{"formula": "ScI3", "sg": "R-3", "case": "interstitial Cu", "xc": "r²SCAN+rVV10 with HSE06 band edges", "remark": "further charges may be stable", "photoluminescence linewidth at 300 K for recombination of a valence-band hole with the defect in charge state 0 [eV]": 0.34}
{"formula": "BaLu2O4", "sg": "Pnma", "case": "O vacancy, site 4c at 0.07 0.25 0.57", "xc": "DD-RSH-CAM", "remark": "further charges may be stable", "photoluminescence linewidth at 300 K for recombination of a valence-band hole with the defect in charge state +1 [eV]": 0.60}
{"formula": "BeMgSe2", "sg": "I-42d", "case": "Va(Mg)", "xc": "r²SCAN with HSE06 band edges", "remark": "further charges may be stable", "full width at half maximum of the emission band at 300 K for electron capture at charge -1 [eV]": 0.41}
{"formula": "β-V2O5", "case": "Si(V), 2e site (0.2, 0.25, 0.4)", "xc": "r²SCAN+rVV10 with HSE06 band edges", "full width at half maximum of the emission band at 300 K for electron capture at charge 0 [eV]": 0.66}
{"formula": "double perovskite ScCa2SbO6", "case": "F(O), 4e site (0.16, 0.03, 0.26)", "xc": "r²SCAN with HSE06 band edges", "photoluminescence linewidth at 300 K for recombination of a valence-band hole with the defect in charge state -1 [eV]": 0.75}
{"formula": "alpha-Ga4GeO8", "sg": "C2/m", "case": "Al(Ge)", "xc": "HSE06", "remark": "further charges may be stable", "full width at half maximum of the emission band at 300 K for electron capture at charge 0 [eV]": 0.73}
{"formula": "MgSb2O4", "sg": "P42/mbc", "case": "F on O's site, site 8h at 0.13 0.4 0", "xc": "r²SCAN with HSE06 band edges", "photoluminescence linewidth at 300 K for recombination of a valence-band hole with the defect in charge state 0 [eV]": 0.45}
{"formula": "Ca2Sb2O7", "sg": "Imma", "case": "interstitial Sb", "xc": "r²SCAN with HSE06 band edges", "remark": "further charges may be stable", "full width at half maximum of the emission band at 300 K for electron capture at charge +5 [eV]": 0.66}
{"formula": "alpha-Si3N4", "sg": "P31c", "case": "interstitial P", "xc": "DD-RSH-CAM", "remark": "further charges may be stable", "full width at half maximum of the emission band at 300 K for electron capture at charge +1 [eV]": 0.90}
{"formula": "Th2NaK3O6", "sg": "#15", "case": "Ho atom occupying a Na lattice site", "xc": "r²SCAN with HSE06 band edges", "remark": "further charges may be stable", "photoluminescence linewidth at 300 K for recombination of a valence-band hole with the defect in charge state +1 [eV]": 0.59}
{"formula": "Sr6SeS5", "sg": "C2/m", "case": "S(i)", "xc": "r²SCAN+rVV10 with HSE06 band edges", "photoluminescence linewidth at 300 K for recombination of a valence-band hole with the defect in charge state -2 [eV]": 0.56}
{"formula": "tetragonal BiOCl", "sg": "P4/nmm", "case": "Sn(Bi)", "xc": "r²SCAN+rVV10 with HSE06 band edges", "photoluminescence linewidth at 300 K for recombination of a valence-band hole with the defect in charge state -1 [eV]": 0.55}
{"formula": "Ba2InSbSe5", "sg": "Cmc21", "case": "Sn on In's site", "xc": "r²SCAN+rVV10 with HSE06 band edges", "remark": "further charges may be stable; By its imaginary polar vibration the perfect crystal would distort at 0 K, and these numbers are for the undistorted form", "photoluminescence linewidth at 300 K for recombination of a valence-band hole with the defect in charge state -1 [eV]": 0.38}
{"formula": "Sr3MgPtO6", "sg": "R-3c", "case": "Mg on Pt's site", "xc": "r²SCAN with HSE06 band edges", "remark": "further charges may be stable", "full width at half maximum of the emission band at 300 K for electron capture at charge -1 [eV]": 0.66}
{"formula": "Ti2BaO5", "sg": "Pnma", "case": "O(i)", "xc": "r²SCAN with HSE06 band edges", "photoluminescence linewidth at 300 K for recombination of a valence-band hole with the defect in charge state -2 [eV]": 0.70}
{"formula": "BaSbO2F", "sg": "Cmcm", "case": "Va(F)", "xc": "r²SCAN with HSE06 band edges", "remark": "further charges may be stable", "photoluminescence linewidth at 300 K for recombination of a valence-band hole with the defect in charge state 0 [eV]": 0.48}